DFT results

Within r2SCAN, BaIr2B2 [I4/mmm] is found to have a phonon cutoff energy of 85 meV.